near-interfacial V_Si center in a Si4O5N2-on-Si(001) stack, 8.9 Å into Si from interface 2, 4-fold Si-coordinated site
functional: r2SCAN
remark: one site in one model; one charge is only metastable; a nearby site is lower; a lower state of another sort isn't counted; the same calculation in HSE06 missed its lab check
transition level above valence band of Si (+2/+1): -0.22 eV

filled skutterudite Co4SnSb12, structure optimized with r2SCAN
functional: LAK
product ρλ of resistivity and mean free path (constant mean free path): 27.2 ×10⁻¹⁶ Ω m²

HfZrO4 (space group Cmmm), interstitial W
functional: HSE06
remark: a lower state may be missing; the carriers may be the host's own; a charge may not be stable; this method missed its lab check
lowest stable charge: -4 e

orthorhombic GeSe, Cu replacing Ge (Cu_Ge)
functional: DD-RSH-CAM
remark: this method missed its lab check
highest stable charge: 0.00 e
lowest stable charge: -1 e

WSi2 (space group I4/mmm), free-standing 0.8 nm diameter [100] nanowire, 12 atoms per repeat, as W4Si8
functional: PBEsol on rescaled r2SCAN geometries
remark: not checked against measurements
excess energy over the bulk crystal (0 K): 1.225 eV/atom
excess energy per nominal surface area (0 K): 2.93 J/m²

gaseous In(MeCp)Me2, name: dimethyl(methylcyclopentadienyl)indium
functional: ωB97M-V without VV10//ωB97X-D3(BJ)
dipole moment: 1.48 D

ZrN (space group No. 225), Sn replacing Zr (Sn_Zr), rich conditions defined by equilibrium with the elemental solids or by vacancy formation energies falling to zero, other intermetallic or compound phases disregarded
functional: PBEsol on r2SCAN geometries
remark: not checked against measurements
solution energy (Zr-rich, Sn from bulk Sn): 5.78 eV
solution energy (N-rich, Sn from bulk Sn): 2.81 eV

Ti(CH3CH(CH2)CH3)(N(CH3)2)2Cl adsorbed on Al-terminated γ-TiAl(110)
functional: rev-vdW-DF2
remark: this method missed its lab check
formation energy (against Ti(s), CH4(g), NH3(g), HCl(g) and H2(g)): 1.94 eV

amorphous SiO2 with a surface OH density of 4.1 nm⁻², band of the Mo-Cl stretch of Cl bonded to Mo (mixed with the skeletal bend at Si bonded to four O; skeletal bend at Mo bonded to four Cl and two O; 2 modes per cell) at the reacting site before the step O-H* + O-MoCl4* → (O)2MoCl3* + HCl (earlier: MoCl5 binds at O-H and loses Cl as HCl), in-plane cell area of 1.5 nm²
functional: r2SCAN+rVV10
remark: such values missed their lab check in r2SCAN+rVV10; one small patch, and a learned potential made the glass; less sure, as it couples to atoms that were held
harmonic wavenumber (intensity-weighted mean): 424 cm-1
harmonic wavenumber with D in place of H: 418 cm-1

aqueous-phase TiF3-NH2, pre-attack state, target bond denoted by the dash
functional: B3LYP-D4/C-PCM
Ti-N distance (bond to the leaving group): 1.842 Å

F on O's site in amorphous In-Ga oxide (In:Ga = 1:1), at an O site originally bonded to Ga at 2.02 Å, In at 2.09 Å, In at 2.17 Å, In at 2.33 Å, Fermi level at the conduction band minimum, against ½F2 and ½O2
functional: r2SCAN
remark: a learned potential made the glass; not checked against measurements; one site in one model; the ion has left its site, so it's more like an interstitial near a neutral vacancy
formation energy (charge -1): 0.15 eV

amorphous phase of In-Ga-Zn-O with 3:2:1 cation stoichiometry, In atom (bonded to 6 O; 3.05 Å from the defect) at an O vacancy holding one H (charge -1; as H on metal; the missing O was bonded to 2 In and 2 Ga; nearest metals In at 2.0 Å, In at 2.3 Å, Ga at 2.3 Å, Ga at 2.3 Å and In at 2.9 Å)
functional: r2SCAN
remark: not checked against measurements; a learned potential made the glass; it may ionize in a larger cell; metals trap two of the electrons, and in HSE06 such forms are almost never as stable as charge +1; without the cell's charged background, about 0.2 eV higher per unit of positive charge; with the core hole its sign may differ
initial-state In 1s binding-energy shift (relative to its element's mean in the defect-free film): -0.16 eV
initial-state In 1s binding-energy shift (relative to the same atom without the defect): 0.16 eV

silicon–carbon bond cleavage by HF under aqueous conditions for SiC or SiCO modeled as the cluster Si(OH)2F-CH2SiH3, with 3 extra water molecules treated explicitly, 1 mol L⁻¹ etchant, direct pathway involving no adduct
functional: ωB97M-V/SMD//B3LYP-D4
remark: this method missed its lab check
Gibbs energy of the reactant complex relative to the separated reactants (25 °C): 19.7 kJ/mol
Gibbs energy of the transition state relative to the separated reactants (Si-F forms, Si-C breaks and 3 H transfers, 25 °C): 152.7 kJ/mol
Gibbs energy of the product complex relative to the separated reactants (25 °C): -72.3 kJ/mol

reaction Cu(hfac)(vtms)* → Cu(hfac)* + vtms* on Al-terminated θ-CuAl2(001) precovered with 5.5 CH3 per nm², 1.83 nm² cell, hfac: hexafluoroacetylacetonate, vtms: vinyltrimethylsilane, SiC5H12
functional: harmonic transition-state theory on r2SCAN+rVV10//rev-vdW-DF2
remark: the same calculation in rev-vdW-DF2 missed its lab check on clean surfaces' barriers; the saddle has no imaginary mode on a rigid slab; the surface itself rearranges; the layer rearranges into a higher form than its reference, and a lower one may exist; may be too fast, as any rise to the separated fragments isn't counted; further bonds break past the saddle
log10 of the reaction probability per collision from the gas (300 °C, if the layer doesn't block it): 0.0

La atom inserted into amorphous LaAlO3, net charge +2, Fermi energy at midgap, cell average over ground-state sites
functional: PBEsol on r2SCAN geometries
remark: not checked against measurements; a learned potential made the glass; charge or spin leaves the guest in some cells
solution energy (against bulk La): -2.82 eV
solution energy (against a free La atom): -7.57 eV

tetragonal SnO2 (P42/mnm) doped with 5.7×10²⁰ cm⁻³ Ce (2.08% of the Sn sites), periodic dopants in charge state q = 0, undoped lattice parameters from r2SCAN, w/o SOC
functional: LAK on r2SCAN geometries
remark: not checked against measurements
mean energy of the lowest Ce f level in the conduction band (above the valence band edge): 2.45 eV
bottom of the lowest Ce f level in the conduction band (above the valence band edge): 2.45 eV
top of the lowest Ce f level in the conduction band (above the valence band edge): 2.45 eV
filling of the lowest Ce f level in the conduction band: 0.0 %
share on Ce of the lowest Ce f level in the conduction band: 100 %

amorphous organosilicate dielectric (SiCOH) averaging 0.33 methyl groups per silicon atom (simulated as Si30C10O55H30), reaction Si-CH3 + H2O → Si-OH + CH4 of one molecule with one Si-CH3 bond, site selected for a low-lying product state, Si–C distance 1.83 Å, first shell of 3 O and 1 C for the attacked Si, 3 H and 1 Si for the leaving C, Si–C–neighbor angles 109°, 112°, 113°
functional: transition-state theory on r2SCAN+rVV10
remark: not checked against measurements; the glass is a bond-switching model; may be several orders of magnitude too high; no tunnelling or back reaction
log10 of the rate constant in s⁻¹ (once the molecule is beside the bond, 25 °C): -11.2
log10 of the rate per bond in s⁻¹ (in equilibrium with the gas at 1 bar, 25 °C): -19.3

LaNi4Si (space group No. 65), crystal structure from r2SCAN, cell edges c, a, b in order of increasing length
functional: HSE06 + Boltzmann transport with a constant mean free path
remark: not checked against measurements
transverse orbital magnetoresistance Δρ/ρ (averaged over three axes, with field times mean free path at 100 T nm): 1.8 %
transverse orbital magnetoresistance Δρ/ρ (averaged over three axes, with field times mean free path at 1000 T nm): 42 %
longitudinal orbital magnetoresistance Δρ/ρ (averaged over three axes, with field times mean free path at 100 T nm): 1.0 %
longitudinal orbital magnetoresistance Δρ/ρ (averaged over three axes, with field times mean free path at 1000 T nm): 22 %

NiAl (space group No. 221), [1-11] step on the (110) surface, stepped (6 5 -1) face without reconstruction, monolayer steps, 12.9 Å terrace width, 12-coordinate Ni atom counting bonds up to 2.98 Å
functional: PBEsol
outward displacement from the bulk site (normal to the vicinal surface): 0.06 Å
mean change in its bond lengths from the bulk: 0.4 %
centre of its occupied d states (relative to the Fermi level): -2.11 eV

clean (001) surface of silicon with 2×1 periodicity, reaction AsH3(g) → AsH2* + H* (dissociative adsorption; AsH2 goes to the Si atom and H to the Ge atom) at neighbouring atoms of two dimers in one row (bare Si and bare Ge), A = 2.36 nm² per surface cell
functional: rev-vdW-DF2//r2SCAN+rVV10
remark: r2SCAN+rVV10 missed its lab check on barriers; a state with two lone dangling bonds may have a lower, spin-polarized form
activation barrier (from the adsorbed state): 0.39 eV
transition-state energy (relative to the separated reactants): -0.43 eV
reverse barrier: 1.04 eV

gaseous Ti(OH)4, name: tetrahydroxotitanium
functional: binary-encounter-Bethe (BEB) theory on Hartree-Fock orbitals with an ωB97M-V threshold
remark: not checked against measurements; Hartree-Fock's electronic state may differ from DFT's
total electron-impact ionization cross section at 12 eV: 0.106 Å²
total electron-impact ionization cross section at 15 eV: 0.785 Å²
total electron-impact ionization cross section at 20 eV: 2.70 Å²
total electron-impact ionization cross section at 30 eV: 5.93 Å²
total electron-impact ionization cross section at 50 eV: 9.00 Å²
total electron-impact ionization cross section at 70 eV: 10.1 Å²

aqueous cleavage of the Y-O bond of Y(OH)2(H2O)-OSi(OH)3 (a cluster model of a silicate of Y) by acid hydrolysis with H3O⁺, with 3 extra water molecules treated explicitly, 1 mol L⁻¹ etchant, via hydrolysis
functional: LC-ωPBE-D3(BJ)/SMD//B3LYP-D4
remark: this method missed its lab check; the metal has fewer neighbors than in many solids, so may react far more easily than its film; the metal may hold too few waters; ωB97M-V's barriers on metals are below measured ones; forms with a further bridge, which can be much lower, were left out
Gibbs energy barrier at 25 °C (largest rise from the reactants or any minimum reached first): 34.3 kJ/mol
log10 of the Eyring rate per bond in s⁻¹ (25 °C, 1 mol/L of etchant): 6.8

gas-phase dissociative ionization e⁻ + AlH3(PMe3) → AlH3⁺ + PMe3 + 2 e⁻
functional: B2GP-PLYP-D3(BJ)//ωB97X-D3(BJ)
remark: not checked against measurements
thermochemical threshold energy at 0 K: 11.45 eV

amorphous In-Ga-Zn oxide (In:Ga:Zn = 2:2:1), Zn atom (bonded to 4 O; 3.67 Å from the defect) at interstitial H (charge -1; as H on metal; nearest metals In at 1.8 Å, In at 2.1 Å, Ga at 3.3 Å, Zn at 3.4 Å and In at 3.6 Å)
functional: r2SCAN
remark: not checked against measurements; a learned potential made the glass; usually not the lowest form at this charge; without the cell's charged background, about 0.2 eV higher per unit of positive charge; with the core hole its sign may differ
initial-state Zn 1s binding-energy shift (relative to its element's mean in the defect-free film): -0.12 eV
initial-state Zn 1s binding-energy shift (relative to the same atom without the defect): -0.02 eV

isolated slab with 12 metal-atom layers built from bulk ferroelectric Pca21 ZrO2 in the (001) orientation, polarization along c, 1 OH⁻ adsorbed on the positive surface and 1 H⁺ on the negative surface per 27 Å² cell
functional: r2SCAN+rVV10
remark: not checked against measurements
mean bond length in cation layer 1 (counted from the polarization's positive face): 2.094 Å
mean bond length in cation layer 2 (counted from the polarization's positive face): 2.152 Å
mean bond length in cation layer 3 (counted from the polarization's positive face): 2.149 Å
mean bond length in cation layer 4 (counted from the polarization's positive face): 2.149 Å
mean bond length in cation layer 5 (counted from the polarization's positive face): 2.149 Å
mean bond length in cation layer 6 (counted from the polarization's positive face): 2.149 Å

clean Mo(110) surface, reaction Mo(NtBu)2(NMe2)2 → Mo(NtBu)2(NMe2)* + NMe2* (Mo(NtBu)2(NMe2)2 = bis(tert-butylimido)bis(dimethylamido)molybdenum) at a full inhibitor layer of ethanol (bound by EtOH → C2H5O* + ½ H2; 5.9 per nm²), A = 1.54 nm² per cell
functional: rev-vdW-DF2//r2SCAN+rVV10
remark: not checked against measurements; an unconfirmed saddle; its electronic state is in doubt; the inhibitors move aside, over an unknown barrier
transition-state energy (relative to the separated reactants): 2.69 eV
activation barrier (from the adsorbed state): 3.34 eV
shift of the transition-state energy by the inhibitor (inhibited less uninhibited surface, each at its best site): 6.71 eV

isolated neutral Ti–Cd atom pair, lowest-energy state found, zero impact parameter, as a function of c.m. collision energy
functional: scalar-relativistic Hartree-Fock
remark: not checked against measurements
distance of closest approach (at 3000 eV): 0.4157 Å

gas-phase dipolar dissociation La(CF3)2 + e⁻ → La(CF3)⁺ (rearranged) + CF3⁻ + e⁻
functional: B2GP-PLYP-D3(BJ)//ωB97X-D3(BJ)
remark: not checked against measurements; the neutral has a lower form
thermochemical threshold energy at 0 K: 5.39 eV

Cl_O defect in a free-standing BiOCl monolayer
functional: rev-vdW-DF2
remark: the same atoms are lower as another defect; such values missed their lab check
transition level above valence band (+1/0): 2.71 eV
transition level below conduction band (+1/0): 0.04 eV
transition level relative to the vacuum level (+1/0): -4.95 eV
transition level above valence band (0/-1): 2.88 eV
transition level below conduction band (0/-1): -0.12 eV
transition level relative to the vacuum level (0/-1): -4.78 eV

amorphous InGaZnO4 of low density (5.53 g/cm³), O atom (bonded to 1 In, 1 Ga and 1 Zn; to 1 In, 1 Ga and 2 Zn without the defect; 2.55 Å from the defect) at an O vacancy (charge 0; the missing O was bonded to 2 In and 1 Ga; nearest metals In at 1.5 Å, In at 2.0 Å, Ga at 2.9 Å, Ga at 3.2 Å and In at 3.2 Å)
functional: LAK on r2SCAN geometries
remark: such values missed their lab check; a learned potential made the glass
quadrupole coupling C_Q of ¹⁷O: 4.73 MHz

layered hexagonal (held flat) Al0.67Sc0.33N with In on 2.08% of the cation sites, stress-free, one quasi-random Al31Sc16InN48 cell
functional: PBEsol
remark: not checked against measurements
energy relative to the wurtzite phase: 44.8 meV per formula unit

(0001) face of ruthenium with 25% of its hcp hollows filled by oxygen in a 2×2 superstructure, O atom (bonded to C, and to Ru of the surface; one of 2 alike) of intact adsorbed CoCp(CO)2, surface coverage 0.99 nm⁻²
functional: r2SCAN+rVV10
bond length O-C: 1.24 Å
bond length O-Ru (to the surface): 2.17 Å
height above the adsorbate-free surface's top heavy atom: 0.9 Å